Computed values

r2SCAN meta-GGA predicts that the (001) face of MoTi2Si6 in C222, orthorhombic (thickness t = 19.4 Å) has a density of states within about 0.2 eV of the Fermi level of 0.485 states/eV per atom.

DFT (PBEsol) predicts that the (11-20) face of Ge3C in P-6m2, hexagonal (thickness t = 9.0 Å) has a density of states within about 0.2 eV of the Fermi level of 0.140 states/eV per atom.

DFT (PBEsol) gives the (11-20) surface of CoFe in R-3m (5.0 Å film) (remark: doubtful) a density of states within about 0.2 eV of the Fermi level of 1.130 states/eV per atom and a spin polarisation near the Fermi level of -66.24 %.

DFT-LDA gives WCTe in Cmc21, orthorhombic a density of states within about 0.2 eV of the Fermi level of 0.485 states/eV per atom.

r2SCAN meta-GGA predicts that GaIn2Te3 in Immm, orthorhombic has a density of states within about 0.2 eV of the Fermi level of 0.414 states/eV per atom.

DFT (PBEsol) gives the (001) face of gamma-Ni (thickness t = 10.4 Å) a density of states within about 0.2 eV of the Fermi level of 1.672 states/eV per atom, a spin polarisation near the Fermi level of -79.96 % and a largest spin moment on one atom of 0.718 μB.

DFT (PBEsol) predicts that the (111) face of alpha-Ti3Au in Pm-3m, cubic (thickness t = 11.6 Å) has a density of states within about 0.2 eV of the Fermi level of 1.575 states/eV per atom.

DFT-LDA predicts that MoZrN2 in P-6m2, hexagonal has a density of states within about 0.2 eV of the Fermi level of 0.265 states/eV per atom and a mean Fermi velocity of 2.564 10⁵ m/s.

r2SCAN meta-GGA gives the (110) surface of TiZrCN in P4/mmm (4.5 Å film) a density of states within about 0.2 eV of the Fermi level of 0.355 states/eV per atom.

DFT (PBE) predicts that the (10-10) face of NiAs-type VP in P63/mmc, hexagonal (thickness t = 10.7 Å) has a density of states within about 0.2 eV of the Fermi level of 0.870 states/eV per atom.

DFT (PBE) predicts that a (110)-oriented slab of NiTiGe2 (approximately 10 Å thick, indexed in the unit cell of the ordered structure) has a density of states within about 0.2 eV of the Fermi level of 0.655 states/eV per atom.

DFT-LDA gives the (001) face of Al2GaTi3 in P2/m, monoclinic (thickness t = 6.9 Å) a density of states within about 0.2 eV of the Fermi level of 1.311 states/eV per atom.

DFT (PBEsol) gives the (110) face of NiPdV in Imm2, orthorhombic (thickness t = 4.3 Å) a density of states within about 0.2 eV of the Fermi level of 0.981 states/eV per atom.

DFT (PBEsol) gives Ga2RhRu in Fm-3m, cubic a density of states within about 0.2 eV of the Fermi level of 0.282 states/eV per atom and a mean Fermi velocity of 7.732 10⁵ m/s.

WC gives orthorhombic NiGe in Pnma, orthorhombic a density of states within about 0.2 eV of the Fermi level of 0.305 states/eV per atom.

optB88-vdW predicts that the (11-20) surface of WC-type CrC in P-6m2 (4.0 Å film) (remark: doubtful) has a density of states within about 0.2 eV of the Fermi level of 0.853 states/eV per atom.

DFT (PBEsol) gives SnCuAg2 in Pmn21, orthorhombic a density of states within about 0.2 eV of the Fermi level of 0.256 states/eV per atom.

DFT (PBEsol) gives a (11-20) film of TaN (about 10 Å thick, with Nb for the outermost Ta) a density of states within about 0.2 eV of the Fermi level of 0.434 states/eV per atom.

r2SCAN meta-GGA predicts that Al5CuNiPt2 in P3m1, trigonal has a density of states within about 0.2 eV of the Fermi level of 0.479 states/eV per atom.

r2SCAN meta-GGA gives TiHf2C3 in P-3m1, trigonal a density of states within about 0.2 eV of the Fermi level of 0.123 states/eV per atom.

DFT (PBEsol) gives the (001) face of NiPdGe in P4/nmm, tetragonal (thickness t = 12.4 Å) a density of states within about 0.2 eV of the Fermi level of 0.200 states/eV per atom.

BLYP gives a (0001) film of Ag (about 12 Å thick, with Al for the outermost Ag) a density of states within about 0.2 eV of the Fermi level of 0.331 states/eV per atom.

DFT-LDA predicts that the (110) face of Sn2Ir in Fm-3m, cubic (thickness t = 11.2 Å) (remark: doubtful) has a density of states within about 0.2 eV of the Fermi level of 0.531 states/eV per atom.

DFT (PBEsol) gives the (11-20) face of Co3Si2 in P-6m2, hexagonal (thickness t = 3.8 Å) a density of states within about 0.2 eV of the Fermi level of 1.042 states/eV per atom, a spin polarisation near the Fermi level of -30.20 % and a largest spin moment on one atom of 0.687 μB.

DFT (PBEsol) gives the (001) face of PdCoGeSi in P21, monoclinic (thickness t = 14.1 Å) a density of states within about 0.2 eV of the Fermi level of 0.475 states/eV per atom.

DFT (PBEsol) predicts that TiVSi2 in Cmmm, orthorhombic (remark: doubtful: the k-mesh, or the interpolation on it, may be too coarse) has a density of states within about 0.2 eV of the Fermi level of 0.638 states/eV per atom.

PW91 predicts that the (010) face of Ni2Pd3PtSi3 in Amm2, orthorhombic (thickness t = 21.1 Å) has a density of states within about 0.2 eV of the Fermi level of 0.263 states/eV per atom.

DFT (PBE) predicts that the (0001) surface of hcp Ru in P63/mmc (8.5 Å film) has a density of states within about 0.2 eV of the Fermi level of 1.206 states/eV per atom.

DFT (PBEsol) gives the (100) surface of TiVO4 in Cmmm (6.4 Å film) (remark: doubtful) a density of states within about 0.2 eV of the Fermi level of 0.219 states/eV per atom and a spin polarisation near the Fermi level of 94.11 %.

LDA (VWN) predicts that the (001) surface of α-MoSi2 in I4/mmm (11.8 Å film) has a density of states within about 0.2 eV of the Fermi level of 0.380 states/eV per atom.

DFT (PBEsol) gives the (100) face of CoRu3 in Imm2, orthorhombic (thickness t = 8.0 Å) a density of states within about 0.2 eV of the Fermi level of 1.410 states/eV per atom and a spin polarisation near the Fermi level of -7.56 %.

DFT-LDA gives the (100) face of Ga3Zr in I4/mmm, tetragonal (thickness t = 7.7 Å) a density of states within about 0.2 eV of the Fermi level of 0.671 states/eV per atom.